r²SCAN predicts that the 99Ru Mössbauer spectrum of Hf6RuRh5 (space group Cmmm) has a ruthenium isomer shift referenced to metallic ruthenium of 0.01 mm/s, a quadrupole coupling eQV_zz at the Ru site of -0.11 mm/s, a Ru-site V_zz of -1.44 ×10²¹ V/m² and an asymmetry parameter of the electric field gradient at Ru of 0.31.
r²SCAN predicts that the 99Ru Mössbauer spectrum of cubic VCrRuGe (space group #216) has a ruthenium isomer shift referenced to metallic ruthenium of -0.31 mm/s and a quadrupole coupling eQV_zz at the Ru site of 0.00 mm/s.
r²SCAN gives the 99Ru Mössbauer spectrum of rhombohedral La₂ZnRuO₆ (space group #148) a ruthenium isomer shift referenced to metallic ruthenium of -0.25 mm/s, a quadrupole coupling eQV_zz at the Ru site of -1.35 mm/s, a Ru-site V_zz of -17.4 ×10²¹ V/m² and an asymmetry parameter of the electric field gradient at Ru of 0.00.
r²SCAN gives the 99Ru Mössbauer spectrum of tetragonal VNi₂Ru (space group #123) a ruthenium isomer shift referenced to metallic ruthenium of 0.07 mm/s, a quadrupole coupling eQV_zz at the Ru site of -0.55 mm/s, a Ru-site V_zz of -7.12 ×10²¹ V/m² and an asymmetry parameter of the electric field gradient at Ru of 0.00.
r²SCAN predicts that the 99Ru Mössbauer spectrum of tetragonal La₂RuAg (space group #123) has a ruthenium isomer shift referenced to metallic ruthenium of 0.02 mm/s, a quadrupole coupling eQV_zz at the Ru site of 0.06 mm/s, a Ru-site V_zz of 0.80 ×10²¹ V/m² and an asymmetry parameter of the electric field gradient at Ru of 0.00.
r²SCAN predicts that the 99Ru Mössbauer spectrum of tetragonal NdRu₂Si₂ (space group #139) has a ruthenium isomer shift referenced to metallic ruthenium of -0.30 mm/s, a quadrupole coupling eQV_zz at the Ru site of 0.46 mm/s, a Ru-site V_zz of 5.89 ×10²¹ V/m² and an asymmetry parameter of the electric field gradient at Ru of 0.00.
r²SCAN gives the 99Ru Mössbauer spectrum of tetragonal TaMnRu₂ (space group #123) a ruthenium isomer shift referenced to metallic ruthenium of -0.11 mm/s, a quadrupole coupling eQV_zz at the Ru site of -0.33 mm/s, a Ru-site V_zz of -4.23 ×10²¹ V/m² and an asymmetry parameter of the electric field gradient at Ru of 0.56.
r²SCAN gives the 99Ru Mössbauer spectrum of monoclinic RuO(PO₄) (space group #15) a ruthenium isomer shift referenced to metallic ruthenium of 0.00 mm/s, a quadrupole coupling eQV_zz at the Ru site of -1.03 mm/s, a Ru-site V_zz of -13.3 ×10²¹ V/m² and an asymmetry parameter of the electric field gradient at Ru of 0.07.
r2SCAN+rVV10 predicts that the 99Ru Mössbauer spectrum of rhombohedral C₂₇H₃₄N₆RuSi₃ (space group #146) has a ruthenium isomer shift referenced to metallic ruthenium of -0.26 mm/s, a quadrupole coupling eQV_zz at the Ru site of 0.53 mm/s, a Ru-site V_zz of 6.81 ×10²¹ V/m² and an asymmetry parameter of the electric field gradient at Ru of 0.00.
r²SCAN gives the 99Ru Mössbauer spectrum of orthorhombic Ni₃RuSi₂ (space group #26) a ruthenium isomer shift referenced to metallic ruthenium of -0.50 mm/s, a quadrupole coupling eQV_zz at the Ru site of -0.24 mm/s, a Ru-site V_zz of -3.13 ×10²¹ V/m² and an asymmetry parameter of the electric field gradient at Ru of 0.79.
r²SCAN predicts that the 99Ru Mössbauer spectrum of cubic Ru₂ZnGe (space group #225) has a ruthenium isomer shift referenced to metallic ruthenium of -0.61 mm/s and a quadrupole coupling eQV_zz at the Ru site of 0.00 mm/s.
r²SCAN predicts that the 99Ru Mössbauer spectrum of La8CoRuIr2 (space group P2/m) has a ruthenium isomer shift referenced to metallic ruthenium of 0.38 mm/s, a quadrupole coupling eQV_zz at the Ru site of 0.38 mm/s, a Ru-site V_zz of 4.86 ×10²¹ V/m² and an asymmetry parameter of the electric field gradient at Ru of 0.22.
r²SCAN gives the 99Ru Mössbauer spectrum of tetragonal MgRuP (space group #129) a ruthenium isomer shift referenced to metallic ruthenium of -0.44 mm/s, a quadrupole coupling eQV_zz at the Ru site of 0.16 mm/s, a Ru-site V_zz of 2.13 ×10²¹ V/m² and an asymmetry parameter of the electric field gradient at Ru of 0.00.
r²SCAN gives the 99Ru Mössbauer spectrum of tetragonal Nb₄VRu (space group #123) a ruthenium isomer shift referenced to metallic ruthenium of 0.00 mm/s, a quadrupole coupling eQV_zz at the Ru site of -0.41 mm/s, a Ru-site V_zz of -5.26 ×10²¹ V/m² and an asymmetry parameter of the electric field gradient at Ru of 0.00.
r²SCAN gives the 99Ru Mössbauer spectrum of tetragonal ordered CaRuSn₀.₅Si₀.₅ (space group #99) a ruthenium isomer shift referenced to metallic ruthenium of -0.45 mm/s, a quadrupole coupling eQV_zz at the Ru site of 0.61 mm/s, a Ru-site V_zz of 7.82 ×10²¹ V/m² and an asymmetry parameter of the electric field gradient at Ru of 0.18.
r²SCAN gives the 99Ru Mössbauer spectrum of TiMnRuIr (space group F-43m) a ruthenium isomer shift referenced to metallic ruthenium of -0.20 mm/s, a quadrupole coupling eQV_zz at the Ru site of 0.12 mm/s, a Ru-site V_zz of 1.51 ×10²¹ V/m² and an asymmetry parameter of the electric field gradient at Ru of 0.00.